Simulation summary

Ti5Ge2Sb in #140, neutral germanium vacancy defect (Vac_{Ge}), 32-atom cell / r2SCAN+D3(BJ)-ATM / average DOS within approximately ±0.4 eV of the Fermi level 0.963 states/eV per atom